Calculated properties

At the HSE06 level, OH on S's site in free-standing monolayer 1T-ZrS2 shows a preferred charge state when the Fermi level lies at the middle of the band gap of 1 e, a q_max (stable charge states) of 1 e and a lowest thermodynamically stable charge state of 0.00 e.
At the PBEsol (partly with r2SCAN force constants) + T-matrix and Boltzmann transport level, Be-site B (B_Be) in alpha-beryllia (charge -1, B relaxed off the site, no free-carrier scattering, 1e20 defects/cm³, averaged over directions) (remark: the same calculation in r2SCAN missed its lab check on dopants that give free carriers; the defect's scattering is probably a little low) shows a thermal conductivity (lattice part, 200 K) of 200 W m⁻¹ K⁻¹, a thermal conductivity (lattice part, 400 K) of 121 W m⁻¹ K⁻¹ and a thermal conductivity (lattice part, 600 K) of 89.3 W m⁻¹ K⁻¹.
At the transition-state theory on optB88-vdW//r2SCAN+rVV10 level, the reaction [C2H2N3]H* + HfCp(NMe2)3 → [C2H2N3]Hf(C5H5)(NMe2)2* + HNMe2 (HfCp(NMe2)3 = (cyclopentadienyl)tris(dimethylamido)hafnium) at a full inhibitor layer of 1,2,4-triazole (bound by triazole → C2H3N3*; 3.8 per nm²), less one molecule per cell, on clean Ru(0001) (1.57 nm² cell, gas at 10 Pa) (remark: not checked against measurements; the separated products may be too high; with estimated vibrations) shows an Arrhenius activation energy of the gaseous product's desorption step, 250 °C of 0.99 eV and a log10(k_des/s⁻¹) of the gaseous product at 250 °C of 9.4.
According to PBEsol on HSE06 geometries, Co on Ga's site in InGaZnO4 (P2/m) (Ga and Zn ordered in rows, charge +1, spin 3/2, about Cs symmetry, nucleus: Zn with 4 O at 1.97 to 2.01 Å, 3.36 Å from the atom with the most spin, mean of 2 alike) (remark: the ground state is unsure; the sign means little, as η is near 1) has a ⁶⁷Zn quadrupolar coupling constant C_Q of 9.87 MHz.
According to HSE06-D3(BJ)//r2SCAN+rVV10 with a ωB97M-V cluster correction, the etch step (*O)3SiCl + HF(g) + HF(g) → (*O)3SiF + HCl(g) + HF(g) (HF replacing Cl, with a second HF as the proton's relay) on α-cristobalite SiO2(101) slab terminated with Cl at an areal density of 4.9 nm⁻² (1.63 nm² cell) (remark: not checked against measurements) has a simultaneous adsorption energy of both reactant molecules (below zero when bound) of -0.48 eV, a relative energy of the separated products (separated reactants = 0) of -0.48 eV, an energy change on forming the adsorbed products from the separated reactants of -0.96 eV and a combined desorption energy of the two volatile products of 0.48 eV.
According to DD-r2SCAN, Tc on Hf's site in monoclinic HfO2 (P21/c) (net spin 3 μB at charge 0 and 2 μB at charge -1) (remark: such values missed their lab check) has a spectral width of the emission at T = 0 K (e⁻ capture, initial q = 0) of 0.54 eV.
At the HSE06-D3(BJ)//r2SCAN+rVV10 level, the reaction [C2H3O2]* + AlMe2(OiPr) → Me* + [C2H3O2]AlMe(OiPr)* (AlMe2(OiPr) = isopropoxodimethylaluminium) at a full inhibitor layer of acetic acid (bound by AcOH + OH* → C2H3O2* + H2O; 5.4 per nm²), less one molecule per cell, on a-Al2O3 with a surface OH coverage of 7.2 per nm² (1.11 nm² cell) (remark: not checked against measurements; an unconfirmed saddle; one patch of a glass that a learned potential made; the reference layer relaxed to a lower form; the slab has a lower form) shows a transition-state energy relative to the separated reactants of 0.32 eV and a surface reaction barrier starting from the adsorbed state of 1.94 eV.
At the harmonic transition-state theory on optB88-vdW//rev-vdW-DF2 level, the Si(CH3)2* fragmentation step giving SiCH3* + CH3* on an W(110) slab (remark: the same calculation in rev-vdW-DF2 missed its lab check on barriers) shows a lg(k_fwd/s⁻¹) at 200 °C of 11.1, a lg(k_fwd/s⁻¹) at 300 °C of 11.4, a lg(k_fwd/s⁻¹) at 400 °C of 11.6 and a base-10 logarithm of the per-site reverse rate constant in s⁻¹ at 300 °C and unit coverages of 2.9.
At the PBEsol on rescaled r2SCAN geometries level, a suspended (111)-oriented film, 0.74 nm in thickness, of nickel monoaluminide (NiAl) (Pm-3m) (9 atomic layers, both faces Al-terminated, with 7.1 H atoms/nm² adsorbed in an ordered layer on the top face) shows a density of states at the Fermi energy per conductor atom of 0.361 states/(eV atom).
At the CCSD(T)//ωB97X-D3(BJ) level, ion-pair production in the gas phase (e + C2H5Cl → CH2Cl⁺ + CH3⁻ + e) (parent molecule: chloroethane) (remark: not checked against measurements) shows a thermodynamic threshold energy at 0 K of 12.41 eV.
According to r2SCAN+rVV10, the band of the wag of SiH2 bonded to C and Si (mixed with the rock of CH3 bonded to Si; one mode per cell) at the reacting site after the step SiH3CH3(g) → SiH2CH3* + H* (at the two atoms of one dimer (bare Si and bare Si)) on pristine Si(001)(2×1) (2.4 nm² cell) (remark: the product may have lower forms) has a relative contribution of the named vibration to the band of 44 %.
According to r2SCAN+rVV10, one Kr atom in amorphous Si4O5N2 (at one cell's lowest site, centred 2.63 Å from the nearest atom of the undisturbed glass, closest contact Kr to O 2.85 Å) (remark: not checked against measurements; a learned potential made the glass) has an incorporation energy E_inc (free-gas reference, negative means bound) of 0.14 eV and a ZPE term in the dissolution energy of 0.02 eV.